Hg8Se3Te5 (space group P3m1) was studied in DFT-PBEsol, where its calculated band gap equals 0.00 eV. orthorhombic gallium monoxide (space group Imm2) was studied in rVV10, where its calculated band gap equals 1.12 eV. Within DFT (LDA), tetragonal NaPbTeF (space group P4/nmm) (under 6 GPa pressure) is found to have a calculated band gap of 1.03 eV. Sc3In2GaN6 (space group P3m1) (+2.25% shear strain between [1-100] and [0001]) was studied in LC-ωPBE, where its calculated band gap equals 7.29 eV.